1. the gas-phase ligand exchange Rh(Me-amd)(CO)2 + Zn(C2H5)2 → Rh(C2H5)(CO)2 + Zn(Me-amd)(C2H5), Me-amd: N,N'-dimethylacetamidinate: transition-state theory with Eckart tunneling on PW6B95-D3(BJ)//ωB97X-D3(BJ) (remark: not checked against measurements; overstated, as the saddle lies below the reactants) log10 of the high-pressure-limit rate constant (cm³ molecule⁻¹ s⁻¹) at 100 °C -16.9, log10 of the high-pressure-limit rate constant (cm³ molecule⁻¹ s⁻¹) at 200 °C -16.8, log10 of the high-pressure-limit rate constant (cm³ molecule⁻¹ s⁻¹) at 300 °C -16.7, log10 of the high-pressure-limit rate constant (cm³ molecule⁻¹ s⁻¹) at 400 °C -16.6
2. CH3I adsorbed on the (100) facet of NiAl with Al as the terminating layer: detailed balance with unit sticking on optB88-vdW//rev-vdW-DF2 (remark: the same calculation in rev-vdW-DF2 missed its lab check on binding energies) log10(k_d/s⁻¹) for desorption at 200 °C 7.3, log10(k_d/s⁻¹) for desorption at 300 °C 8.5, log10(k_d/s⁻¹) for desorption at 400 °C 9.4
3. clean β-Si3N4(10-10) surface, Ga atom (in a molecule with no bond to the surface; bonded to 2 C) of intact adsorbed GaMe3, θ = 0.76 nm⁻²: r2SCAN on r2SCAN+rVV10 geometries (remark: partly dissociated, with a bond stretched by over 18%; at best metastable, as a reacted form is lower; less sure, as electrons probably drifted into a level that the hole pulls down; a charge-transfer final state, so the main line may lie higher) final-state partial charge on Ga from Bader analysis, including the charge of the core hole 1.26 e, Bader electrons gained by the adsorbate upon core-hole creation (overestimates the charge transfer) 0.50
4. one additional O atom incorporated in an amorphous Ru80P20 matrix, averaged over the simulated samples: r²SCAN (remark: not checked against measurements; a most stable site has a host atom moved to another place, and a lower one may have been missed; a learned potential made the glass) zero-point correction to the solution energy at the most stable site (from triplet O2 gas) 0.04 eV, zero-point vibrational energy correction to the activation energy of diffusion -0.03 eV
5. the reaction Ir(MeCp)(cod)* → Ir(cyclo[C(CH2)CHCHCHCH])(cod)* + H* on Ir(111) precovered with 5.6 CO per nm², 1.61 nm² cell, cod: 1,5-cyclooctadiene: harmonic transition-state theory on rev-vdW-DF2 (remark: this method missed its lab check on clean surfaces' barriers; may be too fast, as any rise to the separated fragments isn't counted) log10 k_f(200 °C) in s⁻¹ 6.6, log10 k_f(300 °C) in s⁻¹ 7.7, log10 k_f(400 °C) in s⁻¹ 8.5
6. bare ZrN(100) following iodine adsorption, 4.8 × 10¹⁴ cm⁻² I added, 0.84 nm^2 surface supercell: r2SCAN+rVV10 (remark: from a provisional projection) initial-state average ICOHP of the back bonds to N left unbroken, for surface Zr that gains 1 added I neighbours -3.69 eV, mean ICOHP of remaining zirconium–nitrogen back bonds after the modification at surface Zr attached to 1 added I -3.34 eV
7. In-Ga-O in the amorphous phase (In:Ga at. ratio 1:5), O atom (bonded to 2 Ga; 2.85 Å from the defect) at an O vacancy holding one H (charge +1; as H on metal; the missing O was bonded to 1 In and 2 Ga; nearest metals Ga at 1.7 Å, Ga at 1.8 Å, In at 2.6 Å, Ga at 3.3 Å and In at 3.7 Å): HSE06 on r2SCAN geometries (remark: such values missed their lab check; a learned potential made the glass) ¹⁷O quadrupole coupling C_Q (eQV_zz/h) -6.76 MHz
8. gaseous NFCl2, name: dichlorofluoroamine: binary-encounter-Bethe (BEB) theory on Hartree-Fock orbitals with an ωB97M-V threshold (remark: this method missed its lab check) total electron ionization (EI) cross-section maximum 8.25 Å²